formula, space group, system, theory, remark, result
hexagonal La2O3, P-3m1, Ru on La's site, DD-RSH-CAM, a further charge may be stable; the carriers may be the host's own; a charge may not be stable, highest stable charge q 5 e
low-density amorphous InGaZnO4 (5.24 g/cm³), -, "In atom (bonded to 5 O; 2.65 Å from the defect) at interstitial H (charge -1; as a hydroxyl; nearest metals Zn at 2.5 Å, In at 2.7 Å, Zn at 2.7 Å, Ga at 3.0 Å and Zn at 3.2 Å)", r2SCAN meta-GGA, "not checked against measurements; a learned potential made the glass; metals trap two of the electrons, and in HSE06 such forms are almost never as stable as charge +1; includes a lasting rearrangement of the glass; without the cell's charged background, about 0.2 eV higher per unit of positive charge; with the core hole its sign may differ", "In 1s XPS binding energy shift (initial-state approximation) referenced to the mean of all In sites in the defect-free film -0.25 eV; initial-state contribution to the In 1s binding energy shift, referenced to the same atom with no defect present 0.18 eV"
bare amorphous HfO2, -, "(dimethylamino)trimethylsilane adsorbed, 1.19 nm² cell", optB88-vdW//r2SCAN+rVV10, not checked against measurements; one patch of a glass that a learned potential made, "adsorption energy for molecular (undissociated) adsorption, negative if favourable -1.76 eV"
Mo (molybdenum), "Im-3m, No. 229", "interstitial Br atom (Br(i)), HBr and H2 partial pressures of 1 bar each, compound formation neglected", RPBE on rescaled r2SCAN geometries, "not checked against measurements; the small cell strains the interstitial, raising its energy", log10 of the bromine solubility (atoms per host atom) at 100 °C -126.2; log10 of the bromine solubility (atoms per host atom) at 400 °C -71.9; log10 of the bromine solubility (atoms per host atom) at 800 °C -46.7